Calculations on Ag₈Al₂PdZn (space group Cm, monoclinic) (dopants close together) with DFT-HSE06 yield a density of states N(E) averaged over approximately EF ± 0.4 eV of 0.252 states/eV per atom. Calculations on Li substituting for Fe (next to 8 Fe) in Fe3Al (space group Fm-3m) (1 in 24) with DFT-PBEsol yield a substitutional energy of 1.18 eV. With DFT (LDA), we obtain for a neutral H interstitial in TlSe-type KInS2 (space group I4/mcm) (32-atom cell, from the pure elements) (remark: doubtful: it includes the strain energy of another functional's geometry) a defect formation enthalpy ΔHf of 1.56 eV. Calculations on the Vac(Cd)[0] defect in C₆Cd₂N₆Os (space group P3̄1m, trigonal) (calculated in a cell of 30 atoms) with SCAN+rVV10 yield a total spin moment per cell of 1.998 μ_B and a maximum local spin moment of 0.567 μ_B. With DFT-r2SCAN, we obtain for the Ge(Si) defect in GaSiTi₆ (space group P6̄m2, hexagonal) (1 out of 6) a substitutional energy of 0.15 eV. With HISS, we obtain for MgZr3Ir2NiGa2 (space group Amm2) a calculated E_gap of 0.00 eV. With DFT-PBEsol, we obtain for a (001)-oriented SnTi₂ surface (space group I4/mmm, tetragonal) (d_slab = 4.5 Å) a density of states N(E) averaged over approximately EF ± 0.2 eV of 1.923 states/eV per atom. Calculations on Se substituting for Te in Ca4BiTe2Br (space group I4/mmm) (1 in 10) with N12 (remark: doubtful: it includes the strain energy of another functional's geometry) yield a substitutional energy of -0.60 eV.